Computed values

Q: What does DFT-r2SCAN give for half-Heusler titanium nickel tin?
A: The formation enthalpy is -0.58 eV per atom.

Q: What does our DFT code (PBEsol) give for Si: the Si(001) surface with 1 As, 2 B and 1 H added, structure bf86a5?
A: The relative energy (starting structure = 0) is -3.77 eV.

Task: estimate the band alignment (HSE06, as a correction to r²SCAN+rVV10) result for the (001) surface plane of F4ITl (space group P4/m, No. 83) (against: CdTe).
Answer: barrier height for electron injection from CdTe (HSE06) 1.63 eV, HSE06 valence band offset (hole barrier) from CdTe 0.60 eV and barrier height min(Φ_e, Φ_h) from CdTe at the HSE06 level 0.60 eV

Q: What does r²SCAN+rVV10 give for the (12-32) surface of Po (space group Pm-3m)?
A: The specific surface energy is 0.38 J/m2.

Q: What does DFT-PBE give for SnSr (space group Cmcm, No. 63)?
A: The formation enthalpy is -0.68 eV per atom.

Task: estimate the DFT-HSE06 result for KMgSb (space group P4/nmm, No. 129).
Answer: calculated energy band gap 1.89 eV

Q: What does VASP (PBEsol with hybrid band edges) give for the 4H polytype of SiC containing 10^17.2 Al atoms/cm³ and 10^20 Sn atoms/cm³ as dopants after growth at 1200 °C in a 10^−1 bar hydrogen ambient with anion share 1 (remark: hydrogen from H2 or its compound with the anion, whichever gives it the lower chemical potential)?
A: The log₁₀ of the hole density in cm⁻³ is 15.42, the acceptor level above the valence band maximum is 0.354 eV, the log₁₀ of the concentration of compensating charges in cm⁻³ is 12.67 and the dopant chemical potential relative to saturation is 1.63 eV.

Task: estimate the r²SCAN+rVV10 result for Cs3Sb8Sn2Ta6 (space group R-3m, No. 166).
Answer: theoretical density 7.91 g cm⁻³, energy above the convex hull of competing phases -12 meV atom⁻¹, cohesive energy E_c 4.65 eV per atom and total density of states (TDOS) at E_F 0.29 per eV per atom

Q: What does DFT-PBE give for TaC/HfO2 (2.75 nm)/SiO2 (0.5 nm) gate stack with 3 N in the oxygen plane and 1 Mo plus 3 Ru in the contact plane?
A: The interfacial separation energy is 4.91 J/m2.

Task: estimate the DFT-r2SCAN result for Mo2S2Sb (space group P21/m, No. 11).
Answer: magnetization M 0.00 μB per atom

Task: estimate the vdW-DF-cx result for BaHF (barium hydride fluoride) (space group P-62m, No. 189).
Answer: magnetization M 0.00 μB per atom

Q: What does VASP (PBEsol with hybrid band edges) give for GaAs, doped with 10^20.7 cm⁻³ Zn, grown at 1000 °C with anion share 0.83 and 10^−2 bar of hydrogen, annealed at 500 °C?
A: The log₁₀ of the hole density in cm⁻³ is 20.37, the log10 of the solubility limit in cm⁻³ is 20.49 and the dopant chemical potential relative to saturation is 0.0604 eV.

Q: What does VASP (PBE) give for 4H-C with a thickness of 6 µm and a doping concentration of 5 × 10^16 cm^-3 (remark: an upper limit)?
A: The log₁₀ J_tun at breakdown is -20 A/cm².

Task: estimate the DFT-r2SCAN result for Ga3LuOs (space group Pm-3m, No. 221).
Answer: theoretical density 11.30 g cm⁻³, energy above the convex hull of competing phases 9 meV atom⁻¹, cohesive energy E_c 4.68 eV per atom and total density of states (TDOS) at E_F 0.35 per eV per atom

Q: What does r²SCAN+rVV10 give for the (20-1) surface plane of AlGaS3 (space group C2/m, No. 12)?
A: The electron affinity E_ea calculated with a semilocal XC functional is 4.71 eV and the ionization potential (semilocal DFT) is 6.76 eV.

Task: estimate the DFT-r2SCAN result for CCl2LiTh2 (space group P-3m1, No. 164).
Answer: formation enthalpy -1.43 eV per atom

Q: What does DFT-HSE06 give for AlOF (aluminium oxyfluoride) (space group Pmmn, No. 59)?
A: The calculated energy band gap is 7.72 eV.

Q: What does DFT-r2SCAN give for β-silver aluminum oxide?
A: The self-trapped hole level depth is 1.80 eV and the STH binding energy is 0.63 eV.

Task: estimate the DFT-r2SCAN result for Al2F13Mg2Na3 (space group Cm, No. 8).
Answer: cell volume per atom 12.5 Å3/atom

Q: What does HSE06+D3 give for BiSbBr6 (space group R3)?
A: The formation enthalpy is -0.68 eV per atom.

Task: estimate the HSE (25% exact exchange in Si, 33% in Ge) defect energies with mass action result for a crystal of germanium grown at 900 °C with gallium impurities at a density of 10^20.37 cm⁻³.
Answer: log₁₀ of the hole density in cm⁻³ 20.37

Task: estimate the r²SCAN+rVV10 result for wolframite indium tantalate.
Answer: theoretical density 8.30 g cm⁻³, energy above the convex hull of competing phases -62 meV atom⁻¹ and cohesive energy E_c 6.41 eV per atom

Q: What does r²SCAN+rVV10 give for the (10-10) surface plane of CsNiCl3-type caesium cadmium bromide?
A: The ionization potential (semilocal DFT) is 6.03 eV and the electron affinity E_ea calculated with a semilocal XC functional is 2.46 eV.

Q: What does r²SCAN+rVV10 give for Li5O6Tc (space group C2/m, No. 12)?
A: The cell volume per atom is 8.3 Å3/atom.